Simulation summary

formula & system & functional & result \\
\hline
3-atom Rh cluster on bare β-Mo$_{2}$N(001) & minimum-energy surface-parallel geometry & DFT-PBEsol & shortest Rh-Rh distance within the cluster 2.63 Å; shortest distance to a surface N atom 1.90 Å; net Bader charge on the cluster -1.25 e; net Hirshfeld spin moment on the cluster 0.0 μB; adhesion energy against the free cluster frozen in this shape (positive if bound) 12.31 eV \\
4-atom Rh cluster on a free-standing MoS$_{2}$ monolayer with 1/16 of the top-layer S atoms removed & most stable three-dimensional or standing geometry & r²SCAN+rVV10 & shortest Rh-Rh distance within the cluster 2.46 Å; shortest distance to a surface S atom 2.30 Å; net Bader charge on the cluster 0.23 e; net Hirshfeld spin moment on the cluster 3.1 μB; adhesion energy against the free cluster frozen in this shape (positive if bound) 7.14 eV \\